{"compound": "Sc2Na2KO4F", "space_group": "R-3m, #166", "method": "BEEF-vdW", "net spin moment [μ_B/atom]": 0.00}
{"compound": "zinc-doped CuGaSe2 with a dopant concentration of 10^16 cm⁻³, annealed at 400 °C after growth at 950 °C, an anion share of 1, a copper share of 1 and a hydrogen partial pressure of 10^−2 bar", "method": "VASP (PBEsol)", "thermodynamic supersaturation [eV]": -1.45}
{"compound": "Y3CNF2", "space_group": "R3m, #160", "method": "DFT-HSE06", "V/N [A^3/atom]": 14.8}
{"compound": "Bi2Sr2S5", "space_group": "P-3m1, #164", "method": "DFT-r2SCAN", "high-frequency dielectric constant ε∞ (r2SCAN)": 7.49}
{"compound": "Pt3AuBi8", "space_group": "R-3", "method": "r2SCAN+rVV10", "volumetric mass density [g/cm3]": 13.03, "energy above the convex hull of competing phases [meV atom⁻¹]": 6, "atomisation energy per atom [eV per atom]": 3.75, "DOS(EF) [per eV per atom]": 0.34}
{"compound": "4H-SiC, doped with 10^19.85 cm⁻³ Al, grown at 1800 °C with anion share 1", "method": "VASP (PBEsol with hybrid band edges)", "log10 of the hole concentration in cm⁻³": 17.39, "log10 of the compensating charge density in cm⁻³": 17.34, "thermodynamic supersaturation [eV]": 0.0262}
{"compound": "Hf4Ca5Sr3O16", "space_group": "C2, #5", "method": "DFT-r2SCAN", "net spin moment [μ_B/atom]": 0.00}
{"compound": "Pd2LaB2C", "space_group": "I4/mmm, #139", "system": "(112) surface plane", "method": "DFT-r2SCAN", "surface energy [J m-2]": 1.18}
{"compound": "ZnTe, doped with 10^17.5 cm⁻³ As, grown at 320 °C with anion share 0", "method": "HSE (33% exact exchange) defect energies in mass action", "remark": "in holes, at the solubility limit", "log₁₀(doping limit/cm⁻³)": 16.97}
{"compound": "ZrBrCl", "space_group": "P-3m1, #164", "method": "an optimally tuned hybrid (PBE-based, with a spin-orbit correction)", "calculated lowest direct band gap minus fundamental band gap from the optimally tuned hybrid [eV]": 0.71}
{"compound": "HfSc2", "space_group": "Cmcm, #63", "method": "DFT-r2SCAN", "calculated bandgap energy [eV]": 0.00}
{"compound": "AcSBr", "space_group": "Pnma, #62", "system": "(101) surface plane", "method": "r2SCAN+rVV10", "surface energy [J m-2]": 0.70}
{"compound": "silicon-doped AlGaN alloy (30% Al, doping level 10^18 cm^-3, growth conditions T = 1050 °C and Δμ(N) = −1 eV)", "method": "VASP (PBEsol, Makov-Payne)", "remark": "the most electrons that any dose of the donor gives", "log₁₀(doping limit/cm⁻³)": 20.39}
{"compound": "LaBaNa3O4", "space_group": "P21/m, #11", "method": "DFT-r2SCAN", "volumetric mass density [g/cm3]": 4.39, "atomisation energy per atom [eV per atom]": 4.60}
{"compound": "Hg2Ti2O", "space_group": "P-3m1, #164", "method": "the learned potential PET-MAD, at its own relaxed structure and not DFT's", "equilibrium volume predicted by a machine-learned interatomic potential [A^3/atom]": 15.88, "MLFF-predicted E_form after MLFF relaxation [eV per atom]": -1.108, "energy relative to competing phases from a machine-learning potential at its own optimized geometries [meV atom⁻¹]": 85}
{"compound": "BiPd3", "space_group": "Pmma, #51", "method": "DFT-r2SCAN", "volumetric mass density [g/cm3]": 12.69, "energy above the convex hull of competing phases [meV atom⁻¹]": -2, "atomisation energy per atom [eV per atom]": 3.89, "DOS(EF) [per eV per atom]": 0.43}